Within r2SCAN + T-matrix and Boltzmann transport, hydrogen replacing carbon (HC) in 3C-SiC (q = +1, H relaxed off-site to a vacancy–interstitial-like geometry, no electron–phonon scattering, defect density 1e20 cm⁻³, T = 300 K, relaxation time approximation) (remark: this method missed its lab check on dopants that give free carriers; the defect's scattering is probably a little low; may not be converged in the phonon mesh) is found to have a phonon frequency at 50% thermal conductivity accumulation of 1.9 THz and a phonon MFP Λ at κ$_{cum}$/κ$_{L}$ = 50% of 2800 nm.